LDA+SOC gives B4N3P (space group Amm2, no. 38) (remark: doubtful: it includes the strain energy of another functional's geometry) a ΔE_f of -0.7 eV/atom.

PBEsol predicts that W3VS8 (space group Pmm2, no. 25) (remark: doubtful: it includes the strain energy of another functional's geometry) has a ΔE_f of -1.0 eV/atom.